DFT results

rhombohedral La₈P₃NS₃ (R-3m, #166), Se substituting for P (SeP), site fraction 1/6; DFT-r2SCAN; DOS within ~0.4 eV of EF 0.604 states/eV per atom
Ti3Nb3Al10 (Cmmm), Zr substituting for Nb (next to 12 Al), 1 in 6; DFT-PBEsol; DOS within ~0.4 eV of EF 0.537 states/eV per atom
tetragonal ordered NbNiGe₀.₅Si₀.₅ (P4mm, #99); DFT-HSE06; DOS within ~0.4 eV of EF 0.551 states/eV per atom
FeMn2S4 (Cm), neutral S vacancy (site 3 of 3), 28-atom cell; DFT-HSE06; DOS within ~0.4 eV of EF 0.182 states/eV per atom; near-EF spin polarization 15.19 %; total spin moment ms of the cell 5.537 μ_B; largest local spin magnetic moment μ_spin 4.246 μ_B
Mo3Ir (Pm-3n), Zn substituting for Ir, 1 in 8; SOGGA; DOS within ~0.4 eV of EF 0.977 states/eV per atom
orthorhombic Al₄CuRh₃ (Pmmm, #47), neutral Rh-on-Al antisite defect (RhAl) (next to 8 Rh), calculated in a cell of 32 atoms; r2SCAN+SOC; DOS within ~0.4 eV of EF 0.427 states/eV per atom
tetragonal Mo₂WNbSi₈ (I4/mmm, #139), neutral Si-on-Mo antisite defect (SiMo), calculated in a cell of 24 atoms; r2SCAN-L; DOS within ~0.4 eV of EF 0.278 states/eV per atom
hcp Ru (P6₃/mmc, #194), Ir on a lattice site (IrRu), site fraction 1/36; DFT-PBEsol; DOS within ~0.4 eV of EF 0.769 states/eV per atom